Formula & Space group & Theory & Mean atomic volume [Å^3/atom] \\
\hline
intermetallic CrCo & #51 & PET-OMat-S (machine-learned potential) & 10.8 \\